Computed values

[r2SCAN on HSE06 geometries] cubic Y2O3, missing oxygen atom, charge +1, spin 1/2, about C1 symmetry, nucleus: Y with 5 O at 2.18 to 2.30 Å, 4.25 Å from the atom with the most spin (remark: hardly checked against measurements for such a metal; the orbital term is left out, and may be large; the isotropic part lacks core polarization): ⁸⁹Y isotropic hyperfine coupling constant = -59.9 MHz, anisotropic ⁸⁹Y hyperfine parameter b (A∥ = a + 2b) = -4.87 MHz